Calculated properties

cubic Yb-Ac-Mg compound YbAc2Mg (space group #225) was studied in r²SCAN, where its Yb 5d PDOS at E_F (states/eV/Yb atom) equals 0.52, its Yb 4f PDOS at E_F (states/eV/Yb atom) equals 0.39, its Ac 6d PDOS at E_F (states/eV/Ac atom) equals 0.75 and its Ac 5f PDOS at E_F (states/eV/Ac atom) equals 0.12.
hexagonal Y-Cd-In compound YCdIn (space group #186) was studied in r²SCAN, where its Y 4d PDOS at E_F (states/eV/Y atom) equals 0.29, its Cd 4d PDOS at E_F (states/eV/Cd atom) equals 0.007, its In 5s PDOS at E_F (states/eV/In atom) equals 0.003 and its In 5p PDOS at E_F (states/eV/In atom) equals 0.10.
hexagonal Nb3AsTe3 (space group #176) was studied in r²SCAN, where its Nb 4d PDOS at E_F (states/eV/Nb atom) equals 0.65, its As 4s PDOS at E_F (states/eV/As atom) equals 0.003, its As 4p PDOS at E_F (states/eV/As atom) equals 0.10, its Te 5s PDOS at E_F (states/eV/Te atom) equals 0.005 and its Te 5p PDOS at E_F (states/eV/Te atom) equals 0.11.
triclinic CaTi2S4 (calcium titanium sulfide) (space group #2) was studied in r²SCAN, where its Ca 3d PDOS at E_F (states/eV/Ca atom) equals 0.029, its Ti 3d PDOS at E_F (states/eV/Ti atom) equals 0.58 and its S 3p PDOS at E_F (states/eV/S atom) equals 0.045.
Within r²SCAN+rVV10, trigonal Zr3Te2S4 (space group #156) is found to have a Zr 4d PDOS at E_F (states/eV/Zr atom) of 0.24, a Te 5s PDOS at E_F (states/eV/Te atom) of 0.001, a Te 5p PDOS at E_F (states/eV/Te atom) of 0.063 and a S 3p PDOS at E_F (states/eV/S atom) of 0.048.
Ba2Mg2Pd (space group C2/c) was studied in r²SCAN, where its Ba 5d PDOS at E_F (states/eV/Ba atom) equals 1.11 and its Pd 4d PDOS at E_F (states/eV/Pd atom) equals 0.12.
Ag2CuSiS4 (space group I-4) was studied in r²SCAN, where its Ag 4d PDOS at E_F (states/eV/Ag atom) equals 0.39, its Cu 3d PDOS at E_F (states/eV/Cu atom) equals 1.14, its Si 3p PDOS at E_F (states/eV/Si atom) equals 0.042 and its S 3p PDOS at E_F (states/eV/S atom) equals 0.77.
Within r²SCAN, δ-WN (space group P-6m2) is found to have a W 5d PDOS at E_F (states/eV/W atom) of 0.77 and a N 2p PDOS at E_F (states/eV/N atom) of 0.16.
Sc2GaBi (space group Cmcm) was studied in r²SCAN, where its Sc 3d PDOS at E_F (states/eV/Sc atom) equals 0.69, its Ga 4s PDOS at E_F (states/eV/Ga atom) equals 0.008, its Ga 4p PDOS at E_F (states/eV/Ga atom) equals 0.20, its Bi 6s PDOS at E_F (states/eV/Bi atom) equals 0.002 and its Bi 6p PDOS at E_F (states/eV/Bi atom) equals 0.11.
Within r²SCAN, hexagonal La-Mg-Pd compound LaMg3Pd2 (space group #191) is found to have a La 5d PDOS at E_F (states/eV/La atom) of 1.36, a La 4f PDOS at E_F (states/eV/La atom) of 0.14 and a Pd 4d PDOS at E_F (states/eV/Pd atom) of 0.16.
Within r²SCAN, Hf2V3Ge4 (space group P21/c) is found to have a Hf 5d PDOS at E_F (states/eV/Hf atom) of 0.36, a V 3d PDOS at E_F (states/eV/V atom) of 1.13, a Ge 4s PDOS at E_F (states/eV/Ge atom) of 0.005 and a Ge 4p PDOS at E_F (states/eV/Ge atom) of 0.076.
Within r²SCAN, tetragonal Sr2MnCu3Ge4 (strontium manganese copper germanide) (space group #115) is found to have a Sr 4d PDOS at E_F (states/eV/Sr atom) of 0.26, a Mn 3d PDOS at E_F (states/eV/Mn atom) of 0.27, a Cu 3d PDOS at E_F (states/eV/Cu atom) of 0.13, a Ge 4s PDOS at E_F (states/eV/Ge atom) of 0.046 and a Ge 4p PDOS at E_F (states/eV/Ge atom) of 0.41.
monoclinic ScTiFeSi2 (scandium titanium iron silicide) (space group #12) was studied in r²SCAN, where its Sc 3d PDOS at E_F (states/eV/Sc atom) equals 0.56, its Ti 3d PDOS at E_F (states/eV/Ti atom) equals 1.21, its Fe 3d PDOS at E_F (states/eV/Fe atom) equals 1.03 and its Si 3p PDOS at E_F (states/eV/Si atom) equals 0.13.
Pd5Cu3 (space group Cmmm) was studied in r²SCAN, where its Pd 4d PDOS at E_F (states/eV/Pd atom) equals 1.08 and its Cu 3d PDOS at E_F (states/eV/Cu atom) equals 0.27.
Within r²SCAN, orthorhombic Zr-Ni compound Zr2Ni3 (space group #43) is found to have a Zr 4d PDOS at E_F (states/eV/Zr atom) of 0.77 and a Ni 3d PDOS at E_F (states/eV/Ni atom) of 0.37.
Within r²SCAN+rVV10, orthorhombic K2BeVSe4 (potassium beryllium vanadium selenide) (space group #70) is found to have a V 3d PDOS at E_F (states/eV/V atom) of 1.55 and a Se 4p PDOS at E_F (states/eV/Se atom) of 0.21.
orthorhombic Sr-Ag-Au compound SrAgAu10 (space group #47) was studied in r²SCAN, where its Sr 4d PDOS at E_F (states/eV/Sr atom) equals 0.27, its Ag 4d PDOS at E_F (states/eV/Ag atom) equals 0.013 and its Au 5d PDOS at E_F (states/eV/Au atom) equals 0.070.
tetragonal Sr2IrN (strontium iridium nitride) (space group #122) was studied in r²SCAN+rVV10, where its Sr 4d PDOS at E_F (states/eV/Sr atom) equals 0.55, its Ir 5d PDOS at E_F (states/eV/Ir atom) equals 0.38 and its N 2p PDOS at E_F (states/eV/N atom) equals 0.21.
Y3AgGa3 (space group C2/m) was studied in r²SCAN, where its Y 4d PDOS at E_F (states/eV/Y atom) equals 0.75, its Ag 4d PDOS at E_F (states/eV/Ag atom) equals 0.071, its Ga 4s PDOS at E_F (states/eV/Ga atom) equals 0.016 and its Ga 4p PDOS at E_F (states/eV/Ga atom) equals 0.30.
Within r²SCAN, tetragonal V-Rh-Al compound VRh3Al2 (space group #123) is found to have a V 3d PDOS at E_F (states/eV/V atom) of 0.93, a Rh 4d PDOS at E_F (states/eV/Rh atom) of 0.29 and an Al 3p PDOS at E_F (states/eV/Al atom) of 0.089.
Within r²SCAN, hexagonal Tb2RhSi3 (terbium rhodium silicide) (space group #194) is found to have a Tb 5d PDOS at E_F (states/eV/Tb atom) of 0.33, a Rh 4d PDOS at E_F (states/eV/Rh atom) of 0.28 and a Si 3p PDOS at E_F (states/eV/Si atom) of 0.15.
Within r²SCAN, triclinic Co-Ni-Rh compound Co2Ni4Rh3 (space group #2) is found to have a Co 3d PDOS at E_F (states/eV/Co atom) of 0.93, a Ni 3d PDOS at E_F (states/eV/Ni atom) of 0.97 and a Rh 4d PDOS at E_F (states/eV/Rh atom) of 0.55.
Within r²SCAN, orthorhombic La2PdN (lanthanum palladium nitride) (space group #63) is found to have a La 5d PDOS at E_F (states/eV/La atom) of 0.64, a La 4f PDOS at E_F (states/eV/La atom) of 0.068, a Pd 4d PDOS at E_F (states/eV/Pd atom) of 0.12 and a N 2p PDOS at E_F (states/eV/N atom) of 0.069.
LaCo4Sn12 (space group Im-3) was studied in r²SCAN, where its La 5d PDOS at E_F (states/eV/La atom) equals 0.24, its La 4f PDOS at E_F (states/eV/La atom) equals 0.17, its Co 3d PDOS at E_F (states/eV/Co atom) equals 0.89, its Sn 5s PDOS at E_F (states/eV/Sn atom) equals 0.043 and its Sn 5p PDOS at E_F (states/eV/Sn atom) equals 0.30.
Within r²SCAN, orthorhombic ordered Mg0.6Zn0.4 (space group #71) is found to have a Zn 3d PDOS at E_F (states/eV/Zn atom) of 0.004.
orthorhombic Mg-Zn-Ga compound Mg2Zn2Ga (space group #71) was studied in r²SCAN, where its Zn 3d PDOS at E_F (states/eV/Zn atom) equals 0.007, its Ga 4s PDOS at E_F (states/eV/Ga atom) equals 0.026 and its Ga 4p PDOS at E_F (states/eV/Ga atom) equals 0.28.
tetragonal La-Cu-Zn compound LaCu4Zn8 (space group #139) was studied in r²SCAN, where its La 5d PDOS at E_F (states/eV/La atom) equals 1.60, its La 4f PDOS at E_F (states/eV/La atom) equals 0.093, its Cu 3d PDOS at E_F (states/eV/Cu atom) equals 0.13 and its Zn 3d PDOS at E_F (states/eV/Zn atom) equals 0.009.
orthorhombic Eu-Pd-In compound EuPdIn2 (space group #63) was studied in r²SCAN, where its Eu 5d PDOS at E_F (states/eV/Eu atom) equals 0.42, its Eu 4f PDOS at E_F (states/eV/Eu atom) equals 0.75, its Pd 4d PDOS at E_F (states/eV/Pd atom) equals 0.15, its In 5s PDOS at E_F (states/eV/In atom) equals 0.057 and its In 5p PDOS at E_F (states/eV/In atom) equals 0.40.
Within r²SCAN, tetragonal Ba-Mg-Ir compound BaMgIr (space group #129) is found to have a Ba 5d PDOS at E_F (states/eV/Ba atom) of 0.53 and an Ir 5d PDOS at E_F (states/eV/Ir atom) of 0.39.
Within r²SCAN, orthorhombic Zr-Ti-Ir compound Zr2TiIr3 (space group #71) is found to have a Zr 4d PDOS at E_F (states/eV/Zr atom) of 0.31, a Ti 3d PDOS at E_F (states/eV/Ti atom) of 0.33 and an Ir 5d PDOS at E_F (states/eV/Ir atom) of 0.14.
Within r²SCAN, monoclinic Ag-Ga compound Ag8Ga3 (space group #12) is found to have an Ag 4d PDOS at E_F (states/eV/Ag atom) of 0.048, a Ga 4s PDOS at E_F (states/eV/Ga atom) of 0.11 and a Ga 4p PDOS at E_F (states/eV/Ga atom) of 0.42.
Within r²SCAN, Lu5Ga3O (space group I4/mcm) is found to have a Lu 5d PDOS at E_F (states/eV/Lu atom) of 0.17, a Lu 4f PDOS at E_F (states/eV/Lu atom) of 0.001, a Ga 4s PDOS at E_F (states/eV/Ga atom) of 0.003, a Ga 4p PDOS at E_F (states/eV/Ga atom) of 0.073 and an O 2p PDOS at E_F (states/eV/O atom) of 0.019.